## triclinic Mg3HgZn2S6 (#1), P1 order with 50% unlike pairs
r2SCAN results
harmonic average of the effective mass of holes over crystal directions: 0.667 mₑ

## monoclinic CdGeI4 (#12)
rev-vdW-DF2 results
remark: doubtful
harmonic average of the effective mass of holes over crystal directions: 0.832 mₑ

## anti-Ruddlesden–Popper Ca4Bi2O, +3% biaxial strain in the (100) plane
AM05 results
harmonic average of the effective mass of holes over crystal directions: 0.161 mₑ

## triclinic CF5NS2 (#2)
r²SCAN+D3(BJ) results
remark: doubtful
harmonic average of the effective mass of holes over crystal directions: 5.036 mₑ

## C4H6 (C2/m), -0.75% biaxial strain in the (001) plane
r2SCAN results
remark: doubtful
harmonic average of the effective mass of holes over crystal directions: 1.284 mₑ

## monoclinic Cd5MgS3Te3 (#8)
AM05+U results
harmonic average of the effective mass of holes over crystal directions: 0.273 mₑ

## tetragonal SnPtS4 (#115)
MVS results
remark: doubtful
harmonic average of the effective mass of holes over crystal directions: 1.112 mₑ

## wurtzite AlN (#186), +2.25% shear strain between [11-20] and [1-100]
HLE17 results
harmonic average of the effective mass of holes over crystal directions: 0.754 mₑ

## monoclinic Ag2HfS2Se (#12), +1% uniaxial strain along [010]
PBEsol results
harmonic average of the effective mass of holes over crystal directions: 0.573 mₑ
strain energy per atom: 0.381 meV atom⁻¹
applied uniaxial stress (σ > 0 for tension): 0.594 GPa

## tetragonal AgBGeS4 (#82)
WC results
harmonic average of the effective mass of holes over crystal directions: 1.823 mₑ

## rhombohedral LaH2Br (#166), +2.25% shear strain between [11-20] and [0001]
TASK results
harmonic average of the effective mass of holes over crystal directions: 0.585 mₑ

## CdAl4Sb4Se (R3m), -1.2% uniaxial strain along [11-20]
PBEsol results
harmonic average of the effective mass of holes over crystal directions: 0.188 mₑ
strain energy per atom: 0.973 meV atom⁻¹
applied uniaxial stress (σ > 0 for tension): -0.871 GPa

## BiCl5 (P63/mmc)
HSE06+D3 results
remark: doubtful
harmonic average of the effective mass of holes over crystal directions: 4.577 mₑ

## monoclinic Ba2Bi2O7 (#12), -3.6% biaxial strain in the (010) plane, other dimensions held
PBEsol results
remark: doubtful
harmonic average of the effective mass of holes over crystal directions: 1.783 mₑ

## CsSbF4 (C2)
mBJ results
remark: doubtful
harmonic average of the effective mass of holes over crystal directions: 5.896 mₑ

## tetragonal BaMoO4 (#88), at 16 GPa
HSE06 results
remark: doubtful
harmonic average of the effective mass of holes over crystal directions: 2.331 mₑ

## InGaP2 (P3m1)
vdW-DF-cx results
harmonic average of the effective mass of holes over crystal directions: 0.188 mₑ

## C17H22B10 (P-1), at 2 GPa
r²SCAN+D4 results
remark: doubtful
harmonic average of the effective mass of holes over crystal directions: 3.184 mₑ

## tetragonal Sr4Sn3O10 (#139), +2.4% biaxial strain in the (100) plane, other dimensions held
r²SCAN+rVV10 results
harmonic average of the effective mass of holes over crystal directions: 1.313 mₑ

## C4H4O2 (P-1)
rVV10 results
remark: doubtful
harmonic average of the effective mass of holes over crystal directions: 2.713 mₑ

## orthorhombic PbCd3SeTe3 (#25), +1% biaxial strain in the (001) plane
WC results
remark: doubtful
harmonic average of the effective mass of holes over crystal directions: 0.804 mₑ

## tetragonal AgAuGa2Se4 (#82)
r2SCAN results
remark: doubtful: the gap is so narrow that the bands may be inverted
harmonic average of the effective mass of holes over crystal directions: 0.084 mₑ

## Pb3CdS2Se2 (R3m), -1.5% biaxial strain in the (11-20) plane
r²SCAN+rVV10 results
harmonic average of the effective mass of holes over crystal directions: 0.309 mₑ

## tetragonal LaTaO4 (#141)
EV93 results
remark: doubtful
harmonic average of the effective mass of holes over crystal directions: 1.761 mₑ

## AgS2TaO7 (Cmcm), -0.8% biaxial strain in the (100) plane
rev-vdW-DF2 results
harmonic average of the effective mass of holes over crystal directions: 3.413 mₑ
strain energy per atom: 0.858 meV atom⁻¹
avg. in-plane stress (+ = tension): -1.000 GPa

## tetragonal CaTiO3 (#99)
PBEsol results
remark: doubtful
harmonic average of the effective mass of holes over crystal directions: 1.373 mₑ

## tetragonal Zr3Pd4Sb2As2 (#121)
PBEsol results
harmonic average of the effective mass of holes over crystal directions: 0.504 mₑ

## LiCu7O4 (C2/m)
AM05 results
harmonic average of the effective mass of holes over crystal directions: 0.473 mₑ

## trigonal ZnNi2Br6 (#162)
rVV10 results
remark: doubtful
harmonic average of the effective mass of holes over crystal directions: 0.895 mₑ

## trigonal Pb2Zn2SSe3 (#156)
mTASK results
harmonic average of the effective mass of holes over crystal directions: 0.622 mₑ

## cubic Na2Se (#224)
PBEsol results
remark: doubtful
harmonic average of the effective mass of holes over crystal directions: 1.051 mₑ

## rhombohedral La2PdZnO6 (#148)
PBEsol+SOC results
harmonic average of the effective mass of holes over crystal directions: 2.331 mₑ